Simulation summary

Within DFT-r2SCAN, La₂Pd₄AuAs₃ [P4̄m2] is found to have an E_f of -0.9 eV atom⁻¹. Nb₆VAl [Pm3̄] was studied in DFT-r2SCAN, where its E_f equals -0.1 eV atom⁻¹.